Calculated properties

compound	symmetry	case	theory	theoretical band-gap energy [eV]
Ge₅SiN₈	#6	(100)-plane biaxial strain: +1%	HSEsol	3.86